tetragonal Ti4CdAu (P4/mmm), SL with (m, n) = (1, 1) by GGA-PBEsol => B_0 118 GPa
stannite copper cadmium germanium sulfide by PET-OMAD-S (machine-learned potential) => B_0 77 GPa
hexagonal ordered AlAs0.5P0.5 (P-6m2), SL with (m, n) = (3, 3) by GFN1-xTB (tight binding) => B_0 84 GPa
orthorhombic BSiGeAs (I2_12_12_1), SL with (m, n) = (1, 1) by PET-MAD-S 1.6 (machine-learned potential) => B_0 98 GPa